Calculated properties

FeCoNi3 in Cm
functional: GGA-PBEsol
volume: 11 Å³/atom

chromium aluminum selenide (CrAlSe₃) in P2₁/m, #11, two-dimensional crystal, 1-layer
functional: HISS
calculated band gap: 2.0 eV

TiZr₂S₃Se₃, Sn_Zr (next to 3 S and 3 Se) in a sheet, 1/6 substitution
functional: TM
electron affinity: 5.7 eV

magnesium cadmium tin oxide (Mg₂CdSn₃O₆) in Cm, #8, neutral V_O (site 3 of 3), 48-atom cell, μi = μi(pure element)
functional: rev-vdW-DF2
remark: doubtful: it includes the strain energy of another functional's geometry
defect formation energy: 4.4 eV

Al₂In₂P₃As in P3m1, #156, Sn_Al (next to 1 As and 3 P), 1/8 substitution
functional: HSE
remark: doubtful
calculated widest gap near the Fermi level: 0.683 eV
net spin moment of the cell: 0.500 μB
largest spin moment on one atom: 0.101 μB

intermetallic Ba₃Sr₃Mg₂ in Immm, #71
functional: optB88-vdW
remark: doubtful: it includes the strain energy of another functional's geometry
energy of formation: 0.0 eV/atom

CaSb₂O₄ in C2/m, #12, two-dimensional crystal, 1-layer
functional: EV93
electron affinity: 1.4 eV

BaPd2SnSb in P21/m
functional: r²SCAN
lattice constant a: 4.724 Å
lattice constant b: 4.706 Å
lattice constant c: 10.95 Å
density: 8.056 g/cm³
mean distance to the nearest neighbour: 2.850 Å
β of the conventional cell: 90.71 °